Calculated properties

Task: estimate the PBE result for orthorhombic TaNbCN (space group Pmm2).
Answer: ρ 11.07 g cm⁻³ and mean nearest-neighbour distance 2.233 Å

Task: estimate the PBEsol result for tetragonal Ga2AlAs3 (space group I-4m2).
Answer: ρ 4.755 g cm⁻³, mean nearest-neighbour distance 2.454 Å, lattice parameter a 4.014 Å, lattice parameter c 16.96 Å and ⟨d_NN⟩ (As site, 4-fold coordination) 2.455 Å

Task: estimate the PBEsol result for D022-TiGa3 (space group I4/mmm).
Answer: ρ 6.951 g cm⁻³, mean nearest-neighbour distance 2.657 Å, lattice parameter a 3.758 Å, lattice parameter c 8.696 Å and ⟨d_NN⟩ (Ti site, 12-fold coordination) 2.801 Å
Experimentally, TiGa3 (I4/mmm) has a = 3.789, c = 8.734 Å (D022).

Task: estimate the PBEsol result for tetragonal AgCuAl4 (space group P4/mmm).
Answer: ρ 4.444 g cm⁻³, mean nearest-neighbour distance 2.522 Å, lattice parameter a 4.096 Å, lattice parameter c 6.223 Å and ⟨d_NN⟩ (Ag site, 10-fold coordination) 2.744 Å

Q: What does rev-vdW-DF2 give for hexagonal WSbBr (space group P-6m2)?
A: The ρ is 9.595 g cm⁻³, the mean nearest-neighbour distance is 2.749 Å, the lattice parameter a is 3.221 Å, the lattice parameter c is 14.85 Å and the ⟨d_NN⟩ (Sb site, 3-fold coordination) is 2.816 Å.

Task: estimate the PBE+D3(BJ) result for hexagonal InGaSe2 (space group P-6m2).
Answer: ρ 5.279 g cm⁻³, mean nearest-neighbour distance 2.557 Å, lattice parameter a 3.896 Å, lattice parameter c 16.39 Å and ⟨d_NN⟩ (Se site, 3-fold coordination) 2.572 Å

Task: estimate the PBEsol result for cubic CoRuAl (space group F-43m).
Answer: ρ 6.879 g cm⁻³, mean nearest-neighbour distance 2.447 Å, lattice parameter a 5.652 Å and ⟨d_NN⟩ (Ru site, 8-fold coordination) 2.447 Å

Task: estimate the rev-vdW-DF2 result for MgGeN2 (space group P-6m2).
Answer: ρ 3.470 g cm⁻³, mean nearest-neighbour distance 1.939 Å, lattice parameter a 3.359 Å, lattice parameter c 6.118 Å and ⟨d_NN⟩ (Mg site, 3-fold coordination) 1.939 Å
When MgGeN2 (Pna21) is measured, the density is 4.41 g/cm³ (X-ray density, X-ray powder diffraction).

Q: What does PBE give for rock-salt calcium monoselenide (space group Fm-3m) (uniaxial strain ε = -0.75% along [110])?
A: The ρ is 3.744 g cm⁻³, the mean nearest-neighbour distance is 2.975 Å, the shortest bond length from Se to its first coordination sphere is 2.975 Å, the longest center-to-vertex distance in the Se coordination polyhedron is 2.984 Å and the average transverse strain is 0.186 %.
Measurements on unstrained CaSe (Fm-3m) find a density of 3.806 g/cm³.

Task: estimate the r²SCAN result for orthorhombic InB2Sb3 (space group Imm2).
Answer: ρ 6.075 g cm⁻³, mean nearest-neighbour distance 2.378 Å, lattice parameter a 3.950 Å, b 12.02 Å, lattice parameter c 5.778 Å and ⟨d_NN⟩ (B site, 4-fold coordination) 2.333 Å

Task: estimate the PBE result for cubic Si5C3 (space group P-43m) ((001) biaxial strain, ε = +1.5%).
Answer: ρ 2.821 g cm⁻³, mean nearest-neighbour distance 2.011 Å, shortest bond length from C to its first coordination sphere 1.982 Å, longest center-to-vertex distance in the C coordination polyhedron 1.988 Å and strain component in the direction normal to (001) -1.075 %

Task: estimate the PBEsol result for Y3TaO7 (space group Cmme).
Answer: ρ 6.653 g cm⁻³, mean nearest-neighbour distance 2.129 Å, lattice parameter a 7.361 Å, b 14.32 Å, lattice parameter c 5.301 Å and minimum nearest-neighbour distance for Ta 2.134 Å

Task: estimate the PBEsol result for C40 tungsten silicide.
Answer: ρ 9.945 g cm⁻³, mean nearest-neighbour distance 2.564 Å, lattice parameter a 4.583 Å, lattice parameter c 6.611 Å and ⟨d_NN⟩ (W site, 10-fold coordination) 2.618 Å
Measurements on it find a density of 10.12 g/cm³ (CrSi2 type (C40), X-ray density) and a = 4.614, c = 6.414 Å (hexagonal).

Q: What does PBEsol give for rhombohedral AgCo (space group R-3m)?
A: The ρ is 10.08 g cm⁻³, the mean nearest-neighbour distance is 2.669 Å, the lattice parameter a is 2.669 Å and the ⟨d_NN⟩ (Co site, 12-fold coordination) is 2.689 Å.

Q: What does r²SCAN give for cubic In3GaP4 (space group I-43m)?
A: The ρ is 5.574 g cm⁻³, the mean nearest-neighbour distance is 2.526 Å, the lattice parameter a is 6.844 Å and the ⟨d_NN⟩ (P site, 2-fold coordination) is 2.585 Å.

Task: estimate the PBE result for V4CN3 (space group Pm-3m).
Answer: ρ 6.085 g cm⁻³, mean nearest-neighbour distance 2.064 Å, lattice parameter a 4.128 Å and ⟨d_NN⟩ (V site, 6-fold coordination) 2.064 Å

Task: estimate the PBE result for ZrFeAuIn (space group P4mm).
Answer: ρ 10.38 g cm⁻³, mean nearest-neighbour distance 2.818 Å, lattice parameter a 3.365 Å, lattice parameter c 6.481 Å and ⟨d_NN⟩ (Fe site, 9-fold coordination) 2.834 Å

Q: What does PBEsol give for trigonal Sb5GaN4As2 (space group P31m)?
A: The ρ is 6.165 g cm⁻³, the mean nearest-neighbour distance is 2.184 Å, the lattice parameter a is 5.843 Å, the lattice parameter c is 8.057 Å and the mean radius of the first coordination shell around the antimony site is 2.399 Å.

Q: What does PBEsol give for PdSe2 (space group Pa-3) (at 3 GPa)?
A: The ρ is 7.754 g cm⁻³ and the minimum nearest-neighbour distance for Pd is 2.544 Å.
Experimentally, PdSe2 (distorted pyrite-type orthorhombic, Pbca) at ambient pressure has a density of 6.77 g/cm³.

Task: estimate the PBEsol result for cubic AgBaF3 (space group Pm-3m).
Answer: ρ 5.548 g cm⁻³, mean nearest-neighbour distance 2.430 Å, lattice parameter a 4.489 Å and ⟨d_NN⟩ (Ag site, 6-fold coordination) 2.244 Å

Task: estimate the PBEsol result for rhombohedral TiSi3O8 (space group R3m).
Answer: ρ 1.923 g cm⁻³, mean nearest-neighbour distance 1.628 Å, lattice parameter a 5.375 Å, lattice parameter c 26.92 Å and ⟨d_NN⟩ (Ti site, 4-fold coordination) 1.779 Å

Q: What does PBEsol give for tetragonal zirconium silicon selenide (space group P4/nmm)?
A: The ρ is 6.104 g cm⁻³, the mean nearest-neighbour distance is 2.676 Å, the lattice parameter a is 3.603 Å and the ⟨d_NN⟩ (Zr site, 9-fold coordination) is 2.797 Å.
Measurements on ZrSiSe (P4/nmm) find a density of 5.98 g/cm³ (tetragonal, X-ray density) and a = 3.63 Å (tetragonal).

Task: estimate the PBEsol result for vacancy-ordered double perovskite Cs2PdI6 (uniaxial strain ε = -2% along [110]).
Answer: ρ 5.434 g cm⁻³, mean nearest-neighbour distance 2.950 Å, shortest bond length from Pd to its first coordination sphere 2.685 Å, longest center-to-vertex distance in the Pd coordination polyhedron 2.689 Å and average transverse strain 0.709 %

Task: estimate the PBE result for orthorhombic AuCuNiSn (space group Pmn2_1).
Answer: ρ 11.66 g cm⁻³, mean nearest-neighbour distance 2.698 Å, lattice parameter a 4.434 Å, b 4.760 Å, lattice parameter c 5.910 Å and ⟨d_NN⟩ (Au site, 12-fold coordination) 2.823 Å

Task: estimate the PBEsol result for SiGe (space group P63/mmc).
Answer: ρ 4.758 g cm⁻³, mean nearest-neighbour distance 2.601 Å, lattice parameter a 3.722 Å, lattice parameter c 5.860 Å and minimum nearest-neighbour distance for Si 2.601 Å

Q: What does r²SCAN give for GeZr2SiO8 (space group Imm2)?
A: The ρ is 5.329 g cm⁻³, the mean nearest-neighbour distance is 1.869 Å, the lattice parameter a is 6.476 Å, the b is 6.544 Å and the lattice parameter c is 12.09 Å.

Task: estimate the PBE result for Pb2HfSnS6 (space group Pmm2).
Answer: ρ 5.463 g cm⁻³, mean nearest-neighbour distance 2.526 Å, lattice parameter a 4.837 Å, b 9.347 Å, lattice parameter c 6.077 Å and ⟨d_NN⟩ (Sn site, 5-fold coordination) 2.533 Å

Q: What does PBEsol give for trigonal HgCdSe2 (space group P3m1)?
A: The ρ is 6.834 g cm⁻³, the mean nearest-neighbour distance is 2.645 Å, the lattice parameter a is 4.327 Å, the lattice parameter c is 7.057 Å and the ⟨d_NN⟩ (Cd site, 4-fold coordination) is 2.642 Å.

Q: What does PBEsol give for Pd2Au3Cu2Si3 (space group P2/m)?
A: The ρ is 11.11 g cm⁻³, the mean nearest-neighbour distance is 2.461 Å, the lattice parameter a is 5.860 Å, the b is 2.823 Å, the lattice parameter c is 9.477 Å and the β (conventional cell) is 104.5 deg.

Task: estimate the r²SCAN result for monoclinic carborundum (space group Cm).
Answer: ρ 3.159 g cm⁻³, mean nearest-neighbour distance 1.749 Å, lattice parameter a 10.86 Å, b 2.829 Å, lattice parameter c 4.515 Å and β (conventional cell) 114.3 deg
As measured, SiC (phase not stated) has a density of 3.18 g/cm³ (ceramic, sintered).

Task: estimate the PBEsol result for LiFeO2 (space group R-3m).
Answer: ρ 4.968 g cm⁻³, mean nearest-neighbour distance 1.959 Å, lattice parameter a 2.797 Å, lattice parameter c 14.03 Å and ⟨d_NN⟩ (Fe site, 6-fold coordination) 1.921 Å
As measured, LiFeO2 (cubic, Fm-3m) has a density of 4.368 g/cm³ (single crystal).

Q: What does PBEsol give for hexagonal TaWMo2As4 (space group P-6m2)?
A: The ρ is 8.788 g cm⁻³, the mean nearest-neighbour distance is 2.470 Å, the lattice parameter a is 4.283 Å, the lattice parameter c is 10.19 Å and the ⟨d_NN⟩ (As site, 5-fold coordination) is 2.503 Å.